First-principles data

Compound, Case, Method, Remark, Result
bare silicon (001) surface with a 2×1 reconstruction, "band of the Si-Si stretch of SiH2 bonded to two Si (mixed with the motion of the slab's own bonds; the lower in wavenumber of 2 such; one mode per cell) at the reacting site after the step SiH2(g) → SiH2* (at the two atoms of one dimer (bare Si and bare Si)), cell area 2.4 nm²", r2SCAN+rVV10, "not checked against measurements; this method's intensities are noisy on Si and Ge, and weak ones by twofold or more; the product may have lower forms; less sure, as it couples to atoms that were held", "infrared intensity I⊥ (per cell, field perpendicular to the surface plane) 0.0 km/mol"
otherwise H-terminated Ge(110), "band of the Si-H stretch of SiH2 bonded to C and Ge (2 modes per cell) at the reacting site after the step SiH3CH3(g) → SiH2CH3* + H* (at two bonded surface atoms (bare Ge and bare Ge)), cell area 1.4 nm²", rev-vdW-DF2, not checked against measurements; the product may have lower forms, "infrared intensity I⊥ (per cell, field perpendicular to the surface plane) 3.8 km/mol"
β-phase Si3N4 (0001) surface with areal densities of 6.0 OH/nm² and 6.0 NH/nm², "band of the torsion of OH bonded to Si (mixed with the bend of NH bonded to two Si; 3 modes per cell), cell area 1.5 nm²", PBEsol, "not checked against measurements; less sure, as it couples to atoms that were held; rough, from few k-points", IR intensity per cell summed over both in-plane directions 13 km/mol
"SiO2 (amorphous, surface OH: 4.1 nm⁻²)", "band of the O-H stretch of hydrogen-bonded OH bonded to Si (the lower in wavenumber of 2 such; one mode per cell) at the reacting site after the step O-H* + O-Hf(C5H5)(NMe2)2* → (O)2Hf(C5H5)(NMe2)* + HNMe2 (earlier: HfCp(NMe2)3 binds at O-H and loses NMe2 as HNMe2), cell area 1.5 nm²", PBEsol, "not checked against measurements; one small patch, and a learned potential made the glass; the product may have lower forms", "infrared intensity I⊥ (per cell, field perpendicular to the surface plane) 210 km/mol"
"HfO2(-111) (monoclinic, hydroxylated, terminal OH 2.3/nm², bridging OH 2.3/nm²)", "band of the O-H stretch of hydrogen-bonded OH bonded to two Hf (2 modes per cell) at the reacting site before the step O-H* + MoO2Cl2 → O-MoO2Cl* + HCl, cell area 1.3 nm²", rev-vdW-DF2, not checked against measurements, "infrared intensity I⊥ (per cell, field perpendicular to the surface plane) 74 km/mol"
"Al2O3 (amorphous, surface OH: 7.2 nm⁻²)", "band of the bend of OH bonded to two Al (the 5th highest in wavenumber of 6 such; one mode per cell), cell area 1.1 nm²", r2SCAN+rVV10, "not checked against measurements; one small patch, and a learned potential made the glass", "infrared intensity I⊥ (per cell, field perpendicular to the surface plane) 0.0 km/mol"
"fluorinated anatase TiO2(001), with 4.7 terminal F per nm²", "band of the Ti-F stretch of F bonded to Ti (6 modes per cell), cell area 1.3 nm²", r2SCAN+rVV10, not checked against measurements; the real surface's full reconstruction is left out, "infrared intensity I⊥ (per cell, field perpendicular to the surface plane) 210 km/mol"
clean Si0.5Ge0.5(001)-2×1, "band of the antisymmetric deformation of SiH3 bonded to Si (2 modes per cell) at the reacting site after the step SiH4(g) → SiH3* + H* (at the two atoms of one dimer (bare Si and bare Si)), cell area 2.5 nm²", r2SCAN+rVV10, "not checked against measurements; this method's intensities are noisy on Si and Ge, and weak ones by twofold or more; the product may have lower forms", "infrared intensity I⊥ (per cell, field perpendicular to the surface plane) 2.3 km/mol"
saturated AlN(10-10) with one Al–NH2 bond per topmost Al and one N–H bond per topmost N, "band of the bend of NH bonded to Al and Si (the higher in wavenumber of 2 such; one mode per cell) at the reacting site after the step N-H* + SiMe3(NMe2) → N-SiMe3* + HNMe2, cell area 0.9 nm²", PBEsol, not checked against measurements; the product may have lower forms, "infrared intensity I⊥ (per cell, field perpendicular to the surface plane) 37 km/mol"
bare Ru(0001), "band of the in-plane vibration of H bonded to three Ru (the higher in wavenumber of 2 such; one mode per cell) at the reacting site after the step aniline → NHPh* + H* (aniline dissociates at a bond to H), 1.0 nm² cell", PBEsol, not checked against measurements; the product may have lower forms, "infrared intensity I⊥ (per cell, field perpendicular to the surface plane) 0.1 km/mol"
clean Mo(110), "band of the in-plane vibration of H bonded to three Mo (the lower in wavenumber of 2 such; one mode per cell) at the reacting site before the step F* + H* → HF (earlier: HF dissociates at a bond to H), cell area 1.1 nm²", PBEsol, not checked against measurements, "infrared intensity I⊥ (per cell, field perpendicular to the surface plane) 0.2 km/mol"